Computed values

Formula & Symmetry & System & Functional & Remark & Result \\
\hline
bare Cu(111) slab & - & reaction [I]* + Ru(EtCp)2 → EtCp* + [I]Ru(EtCp) (Ru(EtCp)2 = bis(ethylcyclopentadienyl)ruthenium) at a full inhibitor layer of iodoethane (bound by EtI → C2H5* + I*; 2.7 per nm²), less one molecule per cell,, 1.48 nm² surface unit cell, gas-phase pressure of 10 Pa & transition-state theory on r2SCAN+rVV10 & not checked against measurements; an unconfirmed saddle; with estimated vibrations & base-10 logarithm of the Arrhenius A factor for reaction from the adsorbed precursor state in s⁻¹ at 250 °C 13.9; log10[k(250 °C)/s⁻¹] for the adsorbed precursor state reacting -5.9 \\
Ar–Ag pair (neutral atoms, isolated) & - & spin treatment: unrestricted, state: lowest found & scalar-relativistic r2SCAN & - & S² expectation value at an internuclear distance of 0.6 Å 0.76; S² expectation value at an internuclear distance of 0.7 Å 0.75; S² expectation value at an internuclear distance of 0.8 Å 0.75; S² expectation value at an internuclear distance of 0.9 Å 0.75; S² expectation value at an internuclear distance of 1 Å 0.76; S² expectation value at an internuclear distance of 1.1 Å 0.75 \\
Ruddlesden-Popper phase Sr$_5$Ti$_4$O$_{13}$ & - & (001) film at +2% biaxial strain, space group Cmc21, the ideal Ruddlesden-Popper cell's axes a ≤ b & r2SCAN+rVV10 & not checked against measurements; the cell is polar, so this may be a frozen ferroelectric's response & ionic polarization calculated from formal charges 17.8 μC/cm2 \\
GeSi$_3$ & P$\bar{4}$m2, #115 & substitutional Au on the Ge site (Au$_{Ge}$), ordered structure, atoms exchanged with the bulk elements & hybrid DFT (HSE06) & not checked against measurements & midgap formation energy 1.87 eV; equilibrium charge state for a mid-gap Fermi level 0.00 e; defect formation energy at the valence band maximum (q = +1) 1.59 eV; defect formation energy at the valence band maximum (q = 0) 1.87 eV; defect formation energy at the valence band maximum (q = -1) 2.41 eV \\
OH-terminated amorphous Al$_2$O$_3$ (7.2 OH nm⁻²) & - & bis(tert-butylimido)bis(dimethylamido)molybdenum adsorbed on a full inhibitor layer of bis(dimethylamino)dimethylsilane (bound by SiMe2(NMe2)2 + H* → SiC4H12N* + C2H7N; 1.8 per nm²), less one molecule per cell,, 1.11 nm² supercell & ωB97M-V//r2SCAN+rVV10 & not checked against measurements; crowded by its periodic images; it binds more strongly between the inhibitors; one patch of a glass that a learned potential made; the slab has a lower form & molecular adsorption energy (negative if bound) -1.41 eV \\
the reaction N2* → 2 N* on Ir(211) precovered with 11.0 F per nm² & - & 1.09 nm² cell & optB88-vdW//rev-vdW-DF2 & the same calculation in rev-vdW-DF2 missed its lab check on clean surfaces' barriers; the barrier may be too high, as the path starts above the reactants' lowest state; the layer rearranges into a higher form than its reference, and a lower one may exist & apparent activation energy relative to the gas-phase reactant 2.16 eV; E$_{TS}$(covered) − E$_{TS}$(clean), both relative to the gas phase 1.48 eV \\
bulk ZnO crystal & P63mc & etch reaction ZnO(s) + 2 HCl(g) + CH3CN(g) → ZnCl2(CH3CN)(g) + H2O(g) & RPBE//r2SCAN+rVV10 & only r2SCAN+rVV10 has a lab check's verdict & overall reaction energy per removed atom -1.20 eV \\
one tungsten atom replacing aluminum in the outermost plane of the aluminum-terminated (110) face of gamma-TiAl & - & 4-atom cell indexing & rev-vdW-DF2 & this method missed its lab check on pure metals & substitution energy of W for Al relative to bulk W and bulk Al 2.05 eV; energy of the impurity at this site relative to the same kind of site 5.5 Å deep (negative means more stable here) 1.14 eV \\